Calculated properties

A La-for-Al substitution neighboring an O self-interstitial in sapphire (alumina) (charge 0, C1 symmetry) was studied in r²SCAN, where its d(O–O) at the defect equals 1.430 angstrom and its net spin magnetic moment equals 0 μB.

Within r²SCAN, an O self-interstitial neighboring an O self-interstitial in hafnium oxide (space group Pca2_1, orthorhombic) (charge 0, at a 3-fold site of O, C1 symmetry) is found to have a length of the defect's shortest O-O bond of 1.457 angstrom, a 2nd-shortest O-O bond length at the defect of 1.461 angstrom and a net spin magnetic moment of 0 μB.

An O self-interstitial neighboring an O self-interstitial in hexagonal lanthanum oxide (charge -2, at a 6-fold site of O, C1 symmetry) was studied in r²SCAN, where its length of the defect's shortest oxygen–oxygen bond in a supercell of 70 sites with one k-point equals 1.458 angstrom, its mean distance from O to 3 La neighbours for the defect's O nearest to La, 70-site cell, one k-point equals 2.583 angstrom and its net spin magnetic moment equals 0 μB.

An O atom (bonded to O and 2 Zn of the surface) of adsorbed atomic O on hydroxylated wurtzite ZnO(0001), with 5.6 bridging OH per nm² (coverage 0.92 per nm²) was studied in r²SCAN+rVV10 (remark: the slab has an unscreened polarization field; a bond of the surface opens), where its O–O bond length to the surface equals 1.48 angstrom, its shortest adsorbate–surface O–Zn distance equals 2.04 angstrom, its d_max(O–Zn) to the surface equals 2.14 angstrom and its z coordinate relative to the highest non-hydrogen atom of the slab without adsorbate equals 0.2 angstrom.

An O atom (in C4H13N2O3Si; bonded to O and C) of the adsorbed product of the step O-SiH(NMe2)2* + O3 → O-SiH(NMe2)(NMeCH2-OOOH)* (earlier: SiH(NMe2)3 binds at O-H and loses NMe2 as HNMe2) on silanol-terminated SiO2 (α-cristobalite, (101) face) with 4.9 single ≡Si–OH sites per nm² (coverage 0.61 per nm²) was studied in r²SCAN+rVV10 (remark: the product may have lower forms), where its O-O bond distance equals 1.45 angstrom, its interatomic distance between bonded O and C atoms equals 1.46 angstrom and its z coordinate relative to the highest non-hydrogen atom of the slab without adsorbate equals 1.6 angstrom.

Within r²SCAN, Zr on Y's site next to interstitial O in cubic Y2O3 (space group Ia-3) (charge +1, C1 symmetry) is found to have a d(O–O) at the defect of 1.475 angstrom and a net spin magnetic moment of 0 μB.